Relaxed structures from a DFT study of the etch step (*O)SiF3 + HF(g) + NH3(g) → *OH + NH3(g) + SiF4(g) (HF breaking the last Si-O back bond, with NH3 as the proton's relay; once the site has reacted with 2 HF) on amorphous SiO2 with 4.1 OH per nm²

They can include metastable forms and reference structures, such as a clean host or a free molecule. Learned potentials proposed many of the starting structures, and made any amorphous part.

A slab (F4H17NO59Si29), relaxed in r2SCAN+rVV10 with the first 34 atoms held:
110
Lattice="12.0481 0 0 -0.1842 12.0409 0 0 0 27.5" pbc="T T F"
H 6.495 8.504 6
H 1.397 2.37 6.221
H 5.891 4.253 6.189
H 11.44 11.547 6.235
O 0.269 11.591 6.618
O 0.771 2.226 6.933
O 8.161 3.645 7.092
H 10.633 4.226 7.212
Si 6.606 3.958 7.436
Si 6.571 8.685 7.449
Si 0.771 0.764 7.654
O 7.192 10.182 7.743
H 2.94 4.14 7.884
Si 9.444 3.98 8.027
O 5.941 2.668 8.148
O 7.549 7.546 8.092
O 5.076 8.57 8.086
O 2.237 0.405 8.21
O 6.488 5.182 8.481
O 9.145 0.083 8.704
O 11.695 0.874 8.784
O 9.067 5.368 8.81
O 3.884 10.753 8.875
O 9.703 2.679 8.951
Si 7.654 6.183 8.968
Si 7.948 10.878 9
Si 3.326 0.06 9.347
Si 10.2 1.178 9.301
Si 4.285 9.267 9.312
O 8.806 9.659 9.647
O 2.968 8.441 9.835
O 6.863 11.426 10.101
O 5.329 9.28 10.562
O 2.308 11.819 10.685
Si 2.979 4.282 9.339
O 2.875 5.867 9.528
O 4.452 1.177 9.655
Si 5.344 2.526 9.656
O 4.372 3.769 9.973
O 1.806 3.518 10.166
O 7.321 6.449 10.521
Si 2.899 7.036 10.61
O 6.497 2.619 10.79
O 10.316 1.056 10.9
Si 9.175 9.481 11.225
O 11.666 3.233 11.469
O 1.548 6.972 11.471
O 4.248 6.983 11.512
O 10.644 10.016 11.578
O 8.994 3.167 11.716
Si 1.218 3.263 11.651
O 9.023 7.963 11.732
Si 7.072 11.492 11.714
Si 10.389 2.343 11.893
Si 5.039 8.363 11.895
Si 7.565 2.442 11.993
Si 7.703 7.047 11.966
O 7.915 0.868 12.066
O 8.129 10.346 12.101
Si 1.983 0.225 12.154
O 1.839 1.867 12.256
O 11.354 6.017 12.387
O 6.457 7.939 12.526
O 0.374 11.615 12.507
O 1.541 4.557 12.645
Si 0.885 6.094 12.647
O 5.824 11.327 12.73
O 4.018 9.179 12.829
H 10.866 5.331 12.887
O 8.044 5.907 13.04
Si 11.293 10.565 12.954
O 2.824 11.607 13.221
O 10.688 1.839 13.377
O 7.05 2.832 13.473
O 11.852 9.225 13.698
H 10.078 7.674 13.922
Si 3.373 10.22 13.88
O 10.229 11.311 13.933
O 1.214 6.931 14.02
O 9.923 4.603 14.203
Si 8.912 5.848 14.419
Si 5.9 11.327 14.392
Si 10.222 0.794 14.521
H 2.025 3.927 14.568
Si 0.914 8.444 14.576
O 2.215 9.39 14.641
H 7.984 10.488 14.57
O 9.626 7.286 14.681
O 8.671 1.111 14.837
O 6.123 0.815 14.909
Si 7.277 1.955 14.851
H 10.499 4.247 14.936
O 7.098 10.397 14.934
O 4.52 10.663 14.917
N 1.84 3.735 15.553
H 0.668 3.653 15.732
O 7.967 5.543 15.714
O 11.169 0.944 15.811
H 2.318 2.881 15.822
F 11.498 3.592 15.932
H 11.272 1.88 16.078
O 7.129 2.919 16.118
H 7.428 3.842 16.051
H 2.192 4.505 16.113
O 0.369 8.259 16.089
H 7.755 6.284 16.286
F 1.286 6.116 17.235
F 10.834 6.53 17.282
Si 0.177 7.241 17.294
F 0.336 7.985 18.657

A slab (F4H17NO59Si29), relaxed in r2SCAN+rVV10 with the first 34 atoms held:
110
Lattice="12.0481 0 0 -0.1842 12.0409 0 0 0 27.5" pbc="T T F"
H 6.495 8.504 6
H 1.397 2.37 6.221
H 5.891 4.253 6.189
H 11.44 11.547 6.235
O 0.269 11.591 6.618
O 0.771 2.226 6.933
O 8.161 3.645 7.092
H 10.633 4.226 7.212
Si 6.606 3.958 7.436
Si 6.571 8.685 7.449
Si 0.771 0.764 7.654
O 7.192 10.182 7.743
H 2.94 4.14 7.884
Si 9.444 3.98 8.027
O 5.941 2.668 8.148
O 7.549 7.546 8.092
O 5.076 8.57 8.086
O 2.237 0.405 8.21
O 6.488 5.182 8.481
O 9.145 0.083 8.704
O 11.695 0.874 8.784
O 9.067 5.368 8.81
O 3.884 10.753 8.875
O 9.703 2.679 8.951
Si 7.654 6.183 8.968
Si 7.948 10.878 9
Si 3.326 0.06 9.347
Si 10.2 1.178 9.301
Si 4.285 9.267 9.312
O 8.806 9.659 9.647
O 2.968 8.441 9.835
O 6.863 11.426 10.101
O 5.329 9.28 10.562
O 2.308 11.819 10.685
Si 2.987 4.285 9.336
O 2.889 5.873 9.507
O 4.452 1.178 9.655
Si 5.345 2.526 9.656
O 4.379 3.773 9.972
O 1.816 3.529 10.168
O 7.312 6.423 10.53
Si 2.9 7.03 10.6
O 6.496 2.616 10.796
O 10.299 1.061 10.905
Si 9.182 9.475 11.221
O 11.685 3.206 11.452
O 1.546 6.952 11.453
O 4.251 6.975 11.503
O 10.646 10.032 11.556
O 8.987 3.18 11.725
Si 1.234 3.267 11.655
O 9.019 7.951 11.692
Si 7.08 11.477 11.714
Si 10.389 2.358 11.882
Si 5.026 8.361 11.888
Si 7.565 2.435 11.995
Si 7.696 7.06 11.957
O 7.907 0.86 12.074
O 8.14 10.338 12.099
Si 1.986 0.235 12.152
O 1.878 1.878 12.256
O 11.343 6.016 12.387
O 6.452 7.966 12.521
O 0.346 11.681 12.461
O 1.535 4.563 12.646
Si 0.869 6.095 12.636
O 5.829 11.292 12.728
O 3.983 9.158 12.815
Si 11.303 10.596 12.919
O 8 5.976 13.11
H 10.802 5.766 13.166
O 2.784 11.565 13.235
O 10.64 1.909 13.398
O 7.063 2.809 13.487
O -0.127 9.283 13.64
Si 3.349 10.183 13.888
O 10.264 11.349 13.92
O 1.208 6.931 14.016
Si 5.897 11.288 14.384
Si 10.233 0.815 14.518
Si 8.576 6.254 14.609
Si 0.893 8.446 14.557
O 10.04 5.574 14.687
O 2.23 9.341 14.697
H 1.654 4.013 14.766
H 8.041 8.475 14.822
O 6.134 0.768 14.913
O 8.666 1.048 14.856
Si 7.281 1.914 14.852
O 8.769 7.84 14.885
O 7.126 10.367 14.926
O 4.53 10.605 14.903
H 7.998 10.78 14.922
H 10.313 4.843 15.297
N 1.367 4.311 15.697
H 1.472 5.322 15.72
O 7.526 5.58 15.679
O 11.168 0.993 15.814
H 7.256 3.841 15.95
H 0.179 3.994 15.916
O 0.256 8.233 16.032
H 11.156 1.909 16.148
O 7.162 2.885 16.117
F 11.108 3.708 16.103
H 1.992 3.897 16.38
H 7.564 5.965 16.56
F 10.242 9.763 16.593
Si 11.157 8.591 17.079
F 10.278 7.329 17.388
F 11.816 9.023 18.433

A slab (F4H17NO59Si29), relaxed in r2SCAN+rVV10 with the first 34 atoms held:
110
Lattice="12.0481 0 0 -0.1842 12.0409 0 0 0 27.5" pbc="T T F"
H 6.495 8.504 6
H 1.397 2.37 6.221
H 5.891 4.253 6.189
H 11.44 11.547 6.235
O 0.269 11.591 6.618
O 0.771 2.226 6.933
O 8.161 3.645 7.092
H 10.633 4.226 7.212
Si 6.606 3.958 7.436
Si 6.571 8.685 7.449
Si 0.771 0.764 7.654
O 7.192 10.182 7.743
H 2.94 4.14 7.884
Si 9.444 3.98 8.027
O 5.941 2.668 8.148
O 7.549 7.546 8.092
O 5.076 8.57 8.086
O 2.237 0.405 8.21
O 6.488 5.182 8.481
O 9.145 0.083 8.704
O 11.695 0.874 8.784
O 9.067 5.368 8.81
O 3.884 10.753 8.875
O 9.703 2.679 8.951
Si 7.654 6.183 8.968
Si 7.948 10.878 9
Si 3.326 0.06 9.347
Si 10.2 1.178 9.301
Si 4.285 9.267 9.312
O 8.806 9.659 9.647
O 2.968 8.441 9.835
O 6.863 11.426 10.101
O 5.329 9.28 10.562
O 2.308 11.819 10.685
Si 2.98 4.284 9.338
O 2.876 5.87 9.529
O 4.452 1.177 9.652
Si 5.342 2.525 9.656
O 4.373 3.771 9.97
O 1.804 3.524 10.155
O 7.32 6.459 10.52
Si 2.895 7.037 10.612
O 6.494 2.61 10.791
O 10.293 1.058 10.907
Si 9.184 9.475 11.219
O 11.664 3.205 11.439
O 1.532 6.99 11.458
O 4.249 6.982 11.512
O 10.651 10.026 11.54
Si 1.213 3.278 11.644
O 8.975 3.167 11.733
O 9.053 7.939 11.723
Si 7.075 11.47 11.716
Si 10.379 2.354 11.894
Si 5.025 8.369 11.894
Si 7.551 2.427 12
Si 7.694 7.056 11.963
Si 1.988 0.25 12.149
O 7.899 0.851 12.083
O 8.136 10.325 12.095
O 1.861 1.889 12.243
H 10.744 6.724 12.319
O 11.314 5.96 12.469
O 6.46 7.972 12.523
O 0.354 11.678 12.462
O 1.48 4.591 12.611
Si 0.861 6.12 12.643
O 5.829 11.272 12.73
O 3.981 9.166 12.818
Si 11.295 10.609 12.908
O 7.994 5.923 13.052
O 2.8 11.592 13.226
O 10.653 1.912 13.413
O 7.03 2.809 13.481
O 11.885 9.284 13.635
Si 3.348 10.206 13.883
O 10.234 11.362 13.876
O 1.191 6.974 14.002
Si 5.9 11.281 14.389
Si 10.215 0.813 14.526
Si 0.883 8.477 14.56
Si 8.182 6.01 14.672
O 2.208 9.386 14.68
H 11.491 4.719 14.763
O 6.133 0.763 14.901
O 8.655 1.078 14.864
Si 7.263 1.927 14.852
O 7.117 10.347 14.931
O 4.528 10.606 14.904
H 7.999 10.736 14.932
H 0.733 3.72 15.037
O 9.358 4.976 15.033
H 8.007 8.274 14.976
O 8.601 7.521 15.099
O 6.771 5.56 15.392
N 0.077 4.357 15.474
O 11.135 0.909 15.835
H 9.383 4.433 15.841
H 6.882 3.823 15.936
H 0.593 5.139 15.86
O 0.248 8.273 16.033
O 7.157 2.907 16.113
H 6.422 6.157 16.057
H 11.285 3.759 16.304
H 10.914 1.67 16.412
F 10.102 9.649 16.443
F 10.458 3.276 16.845
Si 11.147 8.663 17.071
F 10.424 7.365 17.56
F 11.776 9.36 18.321

A slab (F4H17NO59Si29), relaxed in r2SCAN+rVV10 with the first 34 atoms held:
110
Lattice="12.0481 0 0 -0.1842 12.0409 0 0 0 27.5" pbc="T T F"
H 6.495 8.504 6
H 1.397 2.37 6.221
H 5.891 4.253 6.189
H 11.44 11.547 6.235
O 0.269 11.591 6.618
O 0.771 2.226 6.933
O 8.161 3.645 7.092
H 10.633 4.226 7.212
Si 6.606 3.958 7.436
Si 6.571 8.685 7.449
Si 0.771 0.764 7.654
O 7.192 10.182 7.743
H 2.94 4.14 7.884
Si 9.444 3.98 8.027
O 5.941 2.668 8.148
O 7.549 7.546 8.092
O 5.076 8.57 8.086
O 2.237 0.405 8.21
O 6.488 5.182 8.481
O 9.145 0.083 8.704
O 11.695 0.874 8.784
O 9.067 5.368 8.81
O 3.884 10.753 8.875
O 9.703 2.679 8.951
Si 7.654 6.183 8.968
Si 7.948 10.878 9
Si 3.326 0.06 9.347
Si 10.2 1.178 9.301
Si 4.285 9.267 9.312
O 8.806 9.659 9.647
O 2.968 8.441 9.835
O 6.863 11.426 10.101
O 5.329 9.28 10.562
O 2.308 11.819 10.685
Si 2.986 4.285 9.342
O 2.888 5.872 9.529
O 4.455 1.176 9.654
Si 5.347 2.523 9.657
O 4.382 3.771 9.972
O 1.814 3.532 10.171
O 7.321 6.443 10.524
Si 2.892 7.038 10.614
O 6.51 2.606 10.786
O 10.311 1.059 10.906
Si 9.187 9.466 11.215
O 11.676 3.22 11.448
O 1.523 6.976 11.455
O 4.239 6.99 11.524
O 10.664 10.001 11.527
O 8.999 3.168 11.747
Si 1.226 3.281 11.663
O 9.06 7.925 11.692
Si 7.086 11.475 11.713
Si 10.403 2.351 11.894
Si 5.028 8.372 11.897
Si 7.571 2.425 11.992
Si 7.697 7.055 11.964
O 7.933 0.851 12.066
O 8.14 10.321 12.092
Si 1.992 0.247 12.152
O 1.86 1.882 12.242
H 10.807 6.743 12.218
O 11.327 5.986 12.525
O 6.467 7.981 12.508
O 0.359 11.664 12.468
O 1.495 4.589 12.63
Si 0.896 6.115 12.672
O 5.843 11.312 12.735
O 4 9.184 12.826
Si 11.309 10.577 12.895
O 8.001 5.947 13.077
O 2.81 11.599 13.227
O 10.69 1.89 13.408
O 7.051 2.794 13.475
O -0.139 9.268 13.635
O 10.215 11.32 13.847
Si 3.367 10.221 13.892
O 1.234 6.979 14.012
H 10.441 5.447 14.117
Si 5.915 11.302 14.394
Si 10.232 0.782 14.484
Si 8.434 6.198 14.645
Si 0.915 8.474 14.569
O 2.225 9.406 14.688
H 8.03 10.625 14.663
O 8.686 1.058 14.848
Si 7.3 1.927 14.847
O 6.162 0.777 14.935
O 9.84 5.41 14.88
O 8.693 7.792 14.874
O 7.135 10.36 14.909
O 4.542 10.637 14.913
H 7.943 8.39 14.996
O 7.288 5.59 15.608
O 11.189 0.94 15.777
H 7.16 3.887 15.883
O 0.282 8.293 16.043
O 7.27 2.93 16.093
H 11.161 0.233 16.426
H 7.366 5.827 16.584
F 10.378 9.919 16.643
H 10.006 4.563 16.804
Si 11.247 8.697 17.132
H 9.02 3.402 17.403
F 10.326 7.489 17.488
N 9.514 4.257 17.642
H 8.582 5.186 17.948
F 7.771 5.906 18.043
H 10.187 4.061 18.371
F -0.087 9.164 18.445

A slab (H14O59Si28), relaxed in r2SCAN+rVV10 with the first 34 atoms held:
101
Lattice="12.0481 0 0 -0.1842 12.0409 0 0 0 27.5" pbc="T T F"
H 6.495 8.504 6
H 1.397 2.37 6.221
H 5.891 4.253 6.189
H 11.44 11.547 6.235
O 0.269 11.591 6.618
O 0.771 2.226 6.933
O 8.161 3.645 7.092
H 10.633 4.226 7.212
Si 6.606 3.958 7.436
Si 6.571 8.685 7.449
Si 0.771 0.764 7.654
O 7.192 10.182 7.743
H 2.94 4.14 7.884
Si 9.444 3.98 8.027
O 5.941 2.668 8.148
O 7.549 7.546 8.092
O 5.076 8.57 8.086
O 2.237 0.405 8.21
O 6.488 5.182 8.481
O 9.145 0.083 8.704
O 11.695 0.874 8.784
O 9.067 5.368 8.81
O 3.884 10.753 8.875
O 9.703 2.679 8.951
Si 7.654 6.183 8.968
Si 7.948 10.878 9
Si 3.326 0.06 9.347
Si 10.2 1.178 9.301
Si 4.285 9.267 9.312
O 8.806 9.659 9.647
O 2.968 8.441 9.835
O 6.863 11.426 10.101
O 5.329 9.28 10.562
O 2.308 11.819 10.685
Si 2.985 4.285 9.341
O 2.894 5.873 9.529
O 4.458 1.173 9.653
Si 5.348 2.523 9.658
O 4.378 3.767 9.973
O 1.805 3.536 10.163
O 7.333 6.445 10.528
Si 2.896 7.037 10.615
O 6.51 2.61 10.789
O 10.29 1.039 10.902
Si 9.183 9.485 11.216
O 11.677 3.186 11.452
O 1.535 6.975 11.462
O 4.247 6.991 11.521
O 10.648 10.043 11.52
O 9.001 3.157 11.747
Si 1.229 3.274 11.657
O 9.063 7.95 11.701
Si 7.068 11.483 11.713
Si 10.397 2.323 11.893
Si 5.033 8.372 11.902
Si 7.564 2.433 12.005
Si 7.716 7.062 11.964
Si 1.982 0.255 12.145
O 7.911 0.855 12.087
O 8.123 10.325 12.103
O 1.895 1.893 12.239
H 10.775 6.739 12.324
O 11.314 5.944 12.443
O 0.319 11.738 12.425
O 6.47 7.959 12.516
O 1.48 4.584 12.624
Si 0.868 6.106 12.653
O 5.813 11.307 12.716
O 4.012 9.172 12.851
Si 11.313 10.62 12.878
O 8.072 5.956 13.065
O 2.751 11.558 13.228
O 10.682 1.859 13.402
O 7.042 2.829 13.48
O -0.07 9.318 13.563
H 10.448 4.577 13.939
Si 3.346 10.203 13.908
O 10.229 11.32 13.871
O 1.165 6.969 14.003
H 7.861 10.24 14.328
Si 5.889 11.315 14.378
Si 10.196 0.775 14.502
Si 8.8 5.875 14.521
O 9.774 4.588 14.629
Si 0.89 8.474 14.555
O 9.532 7.317 14.696
O 2.233 9.36 14.726
O 6.135 0.793 14.904
O 8.674 1.132 14.866
Si 7.264 1.953 14.86
O 7.103 10.389 14.901
O 4.504 10.678 14.918
H 10.228 7.442 15.354
O 7.7 5.577 15.694
O 11.146 0.808 15.812
H 7.075 6.273 15.91
H 7.296 3.85 16.044
O 0.14 8.237 15.981
O 7.111 2.9 16.138
H 11.032 1.543 16.419
H 0.047 8.998 16.559

A slab (H14O59Si28), relaxed in r2SCAN+rVV10 with the first 34 atoms held:
101
Lattice="12.0481 0 0 -0.1842 12.0409 0 0 0 27.5" pbc="T T F"
H 6.495 8.504 6
H 1.397 2.37 6.221
H 5.891 4.253 6.189
H 11.44 11.547 6.235
O 0.269 11.591 6.618
O 0.771 2.226 6.933
O 8.161 3.645 7.092
H 10.633 4.226 7.212
Si 6.606 3.958 7.436
Si 6.571 8.685 7.449
Si 0.771 0.764 7.654
O 7.192 10.182 7.743
H 2.94 4.14 7.884
Si 9.444 3.98 8.027
O 5.941 2.668 8.148
O 7.549 7.546 8.092
O 5.076 8.57 8.086
O 2.237 0.405 8.21
O 6.488 5.182 8.481
O 9.145 0.083 8.704
O 11.695 0.874 8.784
O 9.067 5.368 8.81
O 3.884 10.753 8.875
O 9.703 2.679 8.951
Si 7.654 6.183 8.968
Si 7.948 10.878 9
Si 3.326 0.06 9.347
Si 10.2 1.178 9.301
Si 4.285 9.267 9.312
O 8.806 9.659 9.647
O 2.968 8.441 9.835
O 6.863 11.426 10.101
O 5.329 9.28 10.562
O 2.308 11.819 10.685
Si 2.986 4.284 9.34
O 2.898 5.872 9.523
O 4.457 1.174 9.653
Si 5.348 2.522 9.658
O 4.379 3.767 9.974
O 1.808 3.534 10.165
O 7.331 6.443 10.528
Si 2.897 7.036 10.611
O 6.509 2.609 10.789
O 10.295 1.044 10.902
Si 9.183 9.485 11.217
O 1.53 6.969 11.448
O 11.675 3.198 11.452
O 4.245 6.99 11.521
O 10.648 10.039 11.53
O 9 3.162 11.745
Si 1.227 3.273 11.657
O 9.063 7.947 11.696
Si 7.07 11.483 11.714
Si 10.397 2.33 11.891
Si 5.034 8.37 11.901
Si 7.565 2.433 12.003
Si 7.716 7.062 11.962
Si 1.984 0.247 12.148
O 7.913 0.856 12.085
O 8.124 10.325 12.102
O 1.88 1.885 12.239
H 10.793 6.751 12.346
O 0.334 11.705 12.449
O 11.328 5.955 12.478
O 6.47 7.957 12.515
O 1.489 4.581 12.626
Si 0.887 6.108 12.657
O 5.818 11.308 12.72
O 4.015 9.171 12.85
Si 11.304 10.608 12.896
O 8.071 5.955 13.065
O 2.771 11.564 13.225
O 10.682 1.866 13.399
O 7.044 2.83 13.479
O -0.114 9.29 13.592
H 10.468 4.658 13.947
Si 3.353 10.205 13.906
O 10.221 11.327 13.875
O 1.22 6.977 13.995
H 7.908 10.304 14.401
Si 5.893 11.315 14.383
Si 10.2 0.784 14.504
Si 8.79 5.909 14.526
O 9.804 4.653 14.649
Si 0.889 8.477 14.556
O 9.472 7.376 14.687
O 2.231 9.365 14.716
O 6.135 0.796 14.904
O 8.674 1.135 14.865
Si 7.264 1.955 14.859
O 7.098 10.383 14.915
O 4.51 10.671 14.921
H 10.137 7.554 15.363
O 7.694 5.588 15.699
O 11.152 0.833 15.809
H 7.047 6.268 15.895
H 7.299 3.856 16.036
O 0.095 8.315 15.967
O 7.113 2.906 16.135
H 11.032 1.564 16.417
H 0.562 7.954 16.721

A slab (H14O59Si28), relaxed in r2SCAN+rVV10 with the first 34 atoms held:
101
Lattice="12.0481 0 0 -0.1842 12.0409 0 0 0 27.5" pbc="T T F"
H 6.495 8.504 6
H 1.397 2.37 6.221
H 5.891 4.253 6.189
H 11.44 11.547 6.235
O 0.269 11.591 6.618
O 0.771 2.226 6.933
O 8.161 3.645 7.092
H 10.633 4.226 7.212
Si 6.606 3.958 7.436
Si 6.571 8.685 7.449
Si 0.771 0.764 7.654
O 7.192 10.182 7.743
H 2.94 4.14 7.884
Si 9.444 3.98 8.027
O 5.941 2.668 8.148
O 7.549 7.546 8.092
O 5.076 8.57 8.086
O 2.237 0.405 8.21
O 6.488 5.182 8.481
O 9.145 0.083 8.704
O 11.695 0.874 8.784
O 9.067 5.368 8.81
O 3.884 10.753 8.875
O 9.703 2.679 8.951
Si 7.654 6.183 8.968
Si 7.948 10.878 9
Si 3.326 0.06 9.347
Si 10.2 1.178 9.301
Si 4.285 9.267 9.312
O 8.806 9.659 9.647
O 2.968 8.441 9.835
O 6.863 11.426 10.101
O 5.329 9.28 10.562
O 2.308 11.819 10.685
Si 2.986 4.283 9.34
O 2.889 5.871 9.522
O 4.456 1.175 9.653
Si 5.348 2.524 9.661
O 4.382 3.772 9.971
O 1.814 3.526 10.165
O 7.329 6.438 10.53
Si 2.891 7.035 10.609
O 6.498 2.608 10.806
O 10.3 1.053 10.904
Si 9.188 9.481 11.216
O 11.675 3.206 11.438
O 1.524 6.972 11.448
O 4.242 6.986 11.517
O 10.657 10.024 11.533
O 8.994 3.168 11.736
Si 1.225 3.274 11.656
O 9.062 7.939 11.693
Si 7.077 11.475 11.713
Si 10.397 2.347 11.886
Si 5.02 8.372 11.895
Si 7.57 2.425 12.006
Si 7.703 7.067 11.962
O 7.922 0.85 12.073
O 8.13 10.321 12.095
Si 1.989 0.244 12.153
O 1.865 1.88 12.239
H 10.819 6.741 12.172
O 11.324 5.979 12.487
O 6.46 7.976 12.511
O 0.354 11.671 12.466
O 1.492 4.583 12.619
Si 0.892 6.109 12.662
O 5.825 11.307 12.724
O 3.993 9.172 12.832
Si 11.322 10.57 12.906
O 8.028 5.99 13.105
O 2.801 11.585 13.226
O 10.669 1.885 13.398
O 7.087 2.794 13.505
O -0.117 9.245 13.598
Si 3.343 10.203 13.897
O 10.244 11.31 13.882
O 1.218 6.96 14.007
H 10.471 5.572 14.114
Si 5.889 11.301 14.381
Si 10.242 0.783 14.492
Si 0.896 8.456 14.596
Si 8.476 6.292 14.659
O 2.214 9.387 14.701
H 8.003 10.696 14.735
O 6.153 0.769 14.925
O 8.686 1.008 14.856
Si 7.311 1.904 14.872
O 9.929 5.643 14.918
O 8.539 7.886 14.93
H 7.801 8.509 14.855
O 7.115 10.355 14.895
O 4.527 10.624 14.91
O 11.226 1.011 15.749
O 7.45 5.533 15.687
H 7.341 3.812 16.03
H 6.698 6.027 16.02
O 0.289 8.321 16.081
O 7.241 2.85 16.153
H 11.652 7.661 16.219
H 11.123 0.487 16.544

A slab (F4H17NO59Si29), relaxed in r2SCAN+rVV10 with the first 34 atoms held:
110
Lattice="12.0481 0 0 -0.1842 12.0409 0 0 0 27.5" pbc="T T F"
H 6.495 8.504 6
H 1.397 2.37 6.221
H 5.891 4.253 6.189
H 11.44 11.547 6.235
O 0.269 11.591 6.618
O 0.771 2.226 6.933
O 8.161 3.645 7.092
H 10.633 4.226 7.212
Si 6.606 3.958 7.436
Si 6.571 8.685 7.449
Si 0.771 0.764 7.654
O 7.192 10.182 7.743
H 2.94 4.14 7.884
Si 9.444 3.98 8.027
O 5.941 2.668 8.148
O 7.549 7.546 8.092
O 5.076 8.57 8.086
O 2.237 0.405 8.21
O 6.488 5.182 8.481
O 9.145 0.083 8.704
O 11.695 0.874 8.784
O 9.067 5.368 8.81
O 3.884 10.753 8.875
O 9.703 2.679 8.951
Si 7.654 6.183 8.968
Si 7.948 10.878 9
Si 3.326 0.06 9.347
Si 10.2 1.178 9.301
Si 4.285 9.267 9.312
O 8.806 9.659 9.647
O 2.968 8.441 9.835
O 6.863 11.426 10.101
O 5.329 9.28 10.562
O 2.308 11.819 10.685
Si 2.98 4.283 9.343
O 2.876 5.869 9.539
O 4.454 1.175 9.653
Si 5.346 2.524 9.657
O 4.377 3.769 9.972
O 1.806 3.525 10.166
O 7.294 6.467 10.511
Si 2.897 7.039 10.619
O 6.505 2.606 10.79
O 10.297 1.046 10.904
Si 9.179 9.464 11.219
O 11.662 3.211 11.443
O 1.542 6.988 11.482
O 4.252 6.989 11.518
O 10.648 10.003 11.556
Si 1.213 3.275 11.656
O 9.048 7.923 11.696
Si 7.077 11.47 11.718
O 8.992 3.154 11.755
Si 10.394 2.332 11.896
Si 5.029 8.374 11.898
Si 7.558 2.424 12.005
Si 7.684 7.055 11.954
Si 1.982 0.245 12.147
O 7.909 0.848 12.09
O 8.126 10.31 12.095
O 1.851 1.88 12.24
H 10.793 6.768 12.317
O 11.324 5.975 12.475
O 6.467 7.986 12.525
O 0.351 11.66 12.452
O 1.479 4.583 12.624
Si 0.884 6.11 12.67
O 5.827 11.286 12.731
O 3.996 9.179 12.827
Si 11.307 10.583 12.916
O 7.978 5.891 13.007
O 2.791 11.593 13.227
O 10.702 1.861 13.396
O 7.026 2.81 13.482
O -0.132 9.272 13.648
H 10.419 4.886 13.852
Si 3.363 10.22 13.889
O 10.264 11.323 13.918
O 1.199 6.961 14.028
Si 5.918 11.3 14.392
Si 10.228 0.792 14.513
Si 8.609 5.897 14.51
H 7.501 9.69 14.487
O 9.774 4.757 14.565
Si 0.917 8.465 14.572
O 9.144 7.427 14.713
O 2.233 9.388 14.691
O 6.167 0.771 14.936
O 8.707 1.16 14.873
Si 7.285 1.939 14.854
O 7.201 10.489 14.93
O 4.526 10.655 14.909
O 7.463 5.519 15.609
H 9.353 7.648 15.631
O 11.152 1.021 15.822
H 7.131 3.889 15.907
O 7.185 2.927 16.119
O 0.294 8.298 16.064
H 11.508 0.259 16.287
H 10.45 3.639 16.538
H 7.828 5.814 16.479
F 9.995 9.043 16.936
H 8.961 3.284 17.107
Si 11.542 9.095 17.18
F -0.118 10.63 17.152
N 9.821 3.797 17.319
F 9.241 6.148 17.348
H 9.566 5.009 17.383
H 10.235 3.418 18.161
F 11.861 8.546 18.602

A slab (F4H17NO59Si29), relaxed in r2SCAN+rVV10 with the first 34 atoms held:
110
Lattice="12.0481 0 0 -0.1842 12.0409 0 0 0 27.5" pbc="T T F"
H 6.495 8.504 6
H 1.397 2.37 6.221
H 5.891 4.253 6.189
H 11.44 11.547 6.235
O 0.269 11.591 6.618
O 0.771 2.226 6.933
O 8.161 3.645 7.092
H 10.633 4.226 7.212
Si 6.606 3.958 7.436
Si 6.571 8.685 7.449
Si 0.771 0.764 7.654
O 7.192 10.182 7.743
H 2.94 4.14 7.884
Si 9.444 3.98 8.027
O 5.941 2.668 8.148
O 7.549 7.546 8.092
O 5.076 8.57 8.086
O 2.237 0.405 8.21
O 6.488 5.182 8.481
O 9.145 0.083 8.704
O 11.695 0.874 8.784
O 9.067 5.368 8.81
O 3.884 10.753 8.875
O 9.703 2.679 8.951
Si 7.654 6.183 8.968
Si 7.948 10.878 9
Si 3.326 0.06 9.347
Si 10.2 1.178 9.301
Si 4.285 9.267 9.312
O 8.806 9.659 9.647
O 2.968 8.441 9.835
O 6.863 11.426 10.101
O 5.329 9.28 10.562
O 2.308 11.819 10.685
Si 2.974 4.283 9.342
O 2.861 5.867 9.542
O 4.456 1.177 9.655
Si 5.345 2.528 9.658
O 4.369 3.769 9.972
O 1.796 3.515 10.158
O 7.322 6.461 10.512
Si 2.889 7.04 10.623
O 6.512 2.629 10.781
O 10.334 1.07 10.904
Si 9.176 9.484 11.223
O 11.666 3.278 11.491
O 1.53 6.974 11.483
O 4.242 6.99 11.519
O 10.646 10.03 11.545
O 9.011 3.181 11.734
Si 1.239 3.279 11.665
O 9.033 7.963 11.729
Si 7.08 11.505 11.708
Si 10.405 2.349 11.901
H 10.961 5.482 11.895
Si 5.037 8.365 11.905
Si 7.57 2.457 11.994
Si 7.702 7.051 11.961
O 7.93 0.881 12.058
O 8.132 10.353 12.102
Si 1.992 0.235 12.155
O 1.843 1.872 12.238
O 6.469 7.954 12.517
O 0.366 11.649 12.485
O 1.56 4.584 12.616
O 11.341 5.991 12.62
Si 0.918 6.1 12.7
O 5.824 11.35 12.713
O 4.015 9.189 12.83
Si 11.293 10.591 12.917
O 8.065 5.876 12.981
O 2.818 11.596 13.224
O 10.701 1.872 13.4
O 7.049 2.849 13.467
O 11.86 9.268 13.668
Si 3.371 10.216 13.895
O 10.207 11.343 13.868
O 1.182 6.976 14.041
H 9.941 7.572 14.035
H 10.528 4.641 14.193
Si 5.889 11.367 14.368
Si 10.196 0.799 14.505
Si 8.689 5.802 14.496
H 7.989 10.526 14.459
O 9.683 4.525 14.64
Si 0.892 8.483 14.588
O 2.211 9.405 14.672
O 8.663 1.138 14.842
O 9.429 7.24 14.782
O 6.12 0.841 14.899
Si 7.267 1.993 14.858
O 7.135 10.47 14.901
O 4.54 10.666 14.913
H 6.674 6.046 15.503
F 5.528 7.036 15.508
O 7.539 5.54 15.592
O 11.137 0.834 15.816
H 7.278 3.899 16.022
O 7.144 2.933 16.135
O 0.264 8.325 16.069
H 6.11 7.704 16.189
H 11.017 1.553 16.44
H 7.15 9.254 16.383
F 10.067 9.652 16.42
N 6.927 8.414 16.918
H 7.784 7.889 17.064
Si 11.143 8.715 17.076
F 10.406 7.448 17.633
H 6.55 8.678 17.819
F 11.74 9.475 18.308
